According to MACE-MPA-0 (machine-learned potential), NbAlMo (space group P3m1, No. 156) has a heat of formation of -0.18 eV per atom.